First-principles data

monoclinic RaCoPoO$_6$ [C2]
functional: r2SCAN+U
hole effective mass m$_h$* at 13° to the [10−1] axis: 4.8 m0
effective hole mass parallel to b: 8.2 m0
hole effective mass m$_h$* at 21° to the [101] axis: 30 m0

NaCaAs [Pnma]
functional: r2SCAN
effective hole mass parallel to b: 0.43 m0
hole effective mass along a: 1.0 m0
hole effective mass along the c axis: 2.2 m0

Pb3TcO6 [Cmc21]
functional: r2SCAN+rVV10
hole effective mass along a: 3.0 m0
effective hole mass parallel to b: 15 m0
hole effective mass along the c axis: 46 m0

monoclinic RbFeBr$_3$ [C2/c]
functional: r2SCAN+U+rVV10
hole mass 12° off the ab-plane normal: 22 m0

orthorhombic C$_2$H$_3$N$_3$O$_5$SZn$_2$ [Pnma]
functional: r2SCAN+rVV10
effective hole mass parallel to b: 1.2 m0

orthorhombic LiVO$_2$(TeO$_3$) [P2$_1$2$_1$2$_1$]
functional: r2SCAN
hole effective mass along the c axis: 3.1 m0
hole effective mass along a: 3.6 m0
effective hole mass parallel to b: 5.8 m0

monoclinic C$_8$H$_5$BrO$_3$ [P2$_1$/c]
functional: r2SCAN+rVV10
hole effective mass m$_h$* at 31° to the [10−1] axis: 5.8 m0
hole effective mass m$_h$* at 27° to the [101] axis: 12 m0
effective hole mass parallel to b: 12 m0

orthorhombic Pr$_4$O$_3$Br$_4$ [Pmm2]
functional: r2SCAN
effective hole mass parallel to b: 3.7 m0
hole effective mass along a: 5.1 m0
hole effective mass along the c axis: 45 m0

orthorhombic BaCN$_2$ (barium cyanamide) [Pnma]
functional: r2SCAN
hole effective mass along the c axis: 0.94 m0
effective hole mass parallel to b: 1.8 m0
hole effective mass along a: 4.0 m0

hexagonal CsAlPH [P6$_3$mc]
functional: r2SCAN
m* of holes parallel to the (001) plane: 1.6 m0
hole effective mass along the c axis: 0.78 m0

monoclinic GeN$_2$Br$_2$ [C2/m]
functional: r2SCAN+rVV10
hole effective mass along a: 1.2 m0
effective hole mass parallel to b: 1.3 m0

trigonal Th$_2$N$_3$H [P3m1]
functional: r2SCAN
m* of holes parallel to the (001) plane: 0.73 m0
hole effective mass along the c axis: 7.3 m0

monoclinic C$_3$H$_4$N$_2$OS [P2$_1$/c]
functional: r2SCAN+rVV10
hole effective mass at 15° from the normal to the bc plane: 12 m0
effective hole mass parallel to b: 14 m0
hole band mass in a direction inclined at 15° to [001]: 18 m0

orthorhombic Rb$_7$K$_5$O$_6$ [Amm2]
functional: r2SCAN+rVV10
hole effective mass along the c axis: 5.4 m0
effective hole mass parallel to b: 5.5 m0
hole effective mass along a: 15 m0

tetragonal Na$_2$AuH$_5$ [I4mm]
functional: r2SCAN
m* of holes parallel to the (001) plane: 1.2 m0
hole effective mass along the c axis: 0.37 m0

trigonal Ba$_3$U$_2$SnS$_9$ [P-3m1]
functional: r2SCAN+rVV10
m* of holes parallel to the (001) plane: 6.3 m0
hole effective mass along the c axis: 8.2 m0

tetragonal OsBeSi [I4mm]
functional: r2SCAN
m* of holes parallel to the (001) plane: 0.47 m0
hole effective mass along the c axis: 0.18 m0

trigonal RbTlCaCl$_6$ [P312]
functional: r2SCAN+rVV10
m* of holes parallel to the (001) plane: 13 m0
hole effective mass along the c axis: 18 m0

SmTb2YN4 [P2/m]
functional: r2SCAN
effective hole mass parallel to b: 0.46 m0
effective mass of holes in the [101] direction: 0.47 m0
effective mass of holes in the [10−1] direction: 0.54 m0

Ba3F8 [Cm]
functional: r2SCAN
hole effective mass along a: 8.3 m0
effective hole mass parallel to b: 9.8 m0
out-of-plane hole effective mass (⊥ ab): 26 m0

tetragonal RaIF [P4/nmm]
functional: r2SCAN+rVV10
m* of holes parallel to the (001) plane: 1.2 m0
hole effective mass along the c axis: 15 m0

monoclinic Ca$_3$Ce$_2$ZrP$_6$ [C2/m]
functional: r2SCAN
effective hole mass parallel to b: 0.83 m0
hole effective mass along a: 0.84 m0
out-of-plane hole effective mass (⊥ ab): 1.2 m0

C15H8ClNO2 [P-1]
functional: r2SCAN+rVV10
hole effective mass m$_h$* at 23° to the [01−1] axis: 5.8 m0
hole effective mass m$_h$* at 10° to the [011] axis: 7.8 m0
hole effective mass at 6 degrees from the crystallographic a direction: 18 m0

orthorhombic CsTl$_2$SrCl$_5$ [Immm]
functional: r2SCAN+rVV10
hole effective mass along the c axis: 0.50 m0
effective hole mass parallel to b: 2.8 m0
hole effective mass along a: 5.8 m0